DFT results

With PET-MAD-S 1.6 (machine-learned potential), we obtain for triclinic AgAu5Sn4Sb4 (#2) (remark: doubtful: a label or description may not fit the structure that was computed) a mixing energy relative to Au3Sn2Sb2 and Ag3Sn2Sb2 in the C2/m structure of -2.761 meV atom⁻¹.